First-principles data

formula	symmetry	theory	remark	energy of mixing from AgBr and CuBr in the Fm-3m structure [meV/atom]
cubic Ag3Br4Cu	Pm-3m	PET-OMAD-S (machine-learned potential)	doubtful: the cell and its end members may not have kept one structure	30.06